Computed values

Calculations on an O atom (bonded to 1 In, 1 Ga and 1 Zn; 3.56 Å from the defect) at interstitial H (charge +1; as a hydroxyl; nearest metals In at 2.7 Å, In at 2.8 Å, Zn at 2.9 Å, In at 3.2 Å and In at 3.6 Å) in amorphous InGaZnO4 of low density (4.75 g/cm³) with LAK on r2SCAN geometries (remark: such values missed their lab check; a learned potential made the glass; includes a lasting rearrangement of the glass) yield a quadrupole coupling C_Q of ¹⁷O of 4.73 MHz.
Calculations on an O atom (bonded to 1 Ga and 3 Zn at 1.83 to 2.19 Å) in amorphous indium gallium zinc oxide with an atomic ratio of In:Ga:Zn = 2:3:1 (defect-free quenched configuration #2) with HSE06 on r2SCAN geometries (remark: such values missed their lab check; a learned potential made the glass; the sign means little, as η is near 1) yield a quadrupole coupling C_Q of ¹⁷O of -2.63 MHz.
With r²SCAN, we obtain for an O atom (bonded to 4 Zn; 2.91 Å from the defect) at interstitial H (charge -1; as H on metal; nearest metals Zn at 1.6 Å, In at 2.0 Å, Zn at 3.0 Å, Ga at 3.1 Å and Zn at 3.2 Å) in amorphous indium gallium zinc oxide with an atomic ratio of In:Ga:Zn = 5:1:6 (remark: such values missed their lab check; a learned potential made the glass; usually not the lowest form at this charge) a quadrupole coupling C_Q of ¹⁷O of -2.09 MHz and a field-gradient asymmetry η of 0.53.
With r²SCAN, we obtain for an O atom (bonded to 2 Ga and 2 Zn; to 2 Ga and 1 Zn without the defect; 3.08 Å from the defect) at an O vacancy (charge +2; the missing O was bonded to 1 In and 2 Ga; nearest metals Ga at 2.2 Å, In at 2.6 Å, Ga at 3.0 Å, Zn at 3.4 Å and In at 3.5 Å) in amorphous indium gallium zinc oxide with an atomic ratio of In:Ga:Zn = 1:3:2 (remark: such values missed their lab check; a learned potential made the glass; includes a lasting rearrangement of the glass) a quadrupole coupling C_Q of ¹⁷O of 4.50 MHz and a field-gradient asymmetry η of 0.84.
Calculations on an O atom (bonded to 2 In and 1 Ga at 1.79 to 2.19 Å) in amorphous indium gallium zinc oxide with an atomic ratio of In:Ga:Zn = 4:2:3 (defect-free quenched configuration #6) with HSE06 on r2SCAN geometries (remark: such values missed their lab check; a learned potential made the glass) yield a quadrupole coupling C_Q of ¹⁷O of -4.51 MHz.
With HSE06 on r2SCAN geometries, we obtain for an O atom (bonded to 2 In and 2 Zn; 3.37 Å from the defect) at interstitial H (charge -1; as a hydroxyl; nearest metals Zn at 2.4 Å, Zn at 2.4 Å, Zn at 2.6 Å, In at 2.6 Å and In at 2.7 Å) in amorphous In-Ga-Zn oxide (In:Ga:Zn = 3:1:2) (remark: such values missed their lab check; a learned potential made the glass; it may ionize in a larger cell; metals trap two of the electrons, and in HSE06 such forms are almost never as stable as charge +1) a quadrupole coupling C_Q of ¹⁷O of 3.14 MHz.
With HSE06 on r2SCAN geometries, we obtain for an O atom (bonded to 3 In and 1 Zn; 2.93 Å from the defect) at an O vacancy holding one H (charge +1; as H on metal; the missing O was bonded to 2 In and 1 Ga; nearest metals Ga at 1.6 Å, In at 2.2 Å, In at 2.6 Å, In at 3.2 Å and In at 3.6 Å) in amorphous indium gallium zinc oxide with an atomic ratio of In:Ga:Zn = 3:1:1 (remark: such values missed their lab check; a learned potential made the glass; the sign means little, as η is near 1) a quadrupole coupling C_Q of ¹⁷O of 2.56 MHz.